{"compound": "monoclinic ZrO2", "space_group": "P21/c, #14", "system": "C_O-Si_Zr pair, charge +1, spin 1/2, on the O site with 4 Zr at a mean 2.21 Å, about C1 symmetry, nucleus: O with 1 C at 1.43 Å and 3 Zr at 2.14 to 2.41 Å, 1.43 Å from the atom with the most spin", "method": "r²SCAN on HSE06 geometries", "remark": "this charge is never the stable one; in a test radical the isotropic part was over 25% off the all-electron value", "isotropic ¹⁷O hyperfine coupling a [MHz]": -26.6, "axial ¹⁷O hyperfine coupling b (A∥ = a + 2b) [MHz]": -18.9}